1. bare Si(111), with adatoms and rest atoms (2×2): r2SCAN+rVV10 (remark: a thin slab's edges, which may be those of its other face) absolute VBM position (vacuum level = 0) -5.08 eV, E$_{CBM}$ (vs. vacuum) -4.40 eV